{"formula": "tetragonal BaPtGa", "sg": "P4/nmm, tetragonal", "xc": "HSE06", "calculated band gap E_g [eV]": 0.0}